DFT results

| Compound | Symmetry | System | Theory | Remark | Result |
|---|---|---|---|---|---|
| Ti2In5(100) surface | P4/mbm | 14.9 Å slab | HSEsol | - | density of states within about 0.2 eV of the Fermi level 0.607 states/eV per atom |
| YAu | - | slab model of the (100) surface, thickness ~11 Å, Pd replacing the outermost Au atoms | BEEF-vdW | - | density of states within about 0.2 eV of the Fermi level 0.665 states/eV per atom |
| YFe2GeP(100) surface | I4mm | 7.7 Å slab | SOGGA | doubtful | density of states within about 0.2 eV of the Fermi level 0.779 states/eV per atom; spin polarisation near the Fermi level 0.69 %; largest spin moment on one atom 1.636 μB |
| Au2Al(010) surface | Cmc2_1 | 8.9 Å slab | HISS | - | density of states within about 0.2 eV of the Fermi level 0.303 states/eV per atom |
| Ag5Al3(11-20) surface | R3m | 5.8 Å slab | HSE06 | - | density of states within about 0.2 eV of the Fermi level 0.214 states/eV per atom |
| ZrNi3Ge2 | P63/mmc | (10-10) surface, 3.4 Å film | r2SCAN | - | density of states within about 0.2 eV of the Fermi level 0.788 states/eV per atom |
| PtPd5GeSi2 | Amm2 | (010) surface, 11.2 Å film | v2-sregTM | - | density of states within about 0.2 eV of the Fermi level 0.267 states/eV per atom |
| NbCu2 | I4/mmm | - | BEEF-vdW | - | density of states within about 0.2 eV of the Fermi level 0.737 states/eV per atom; mean Fermi velocity 5.528 10⁵ m/s |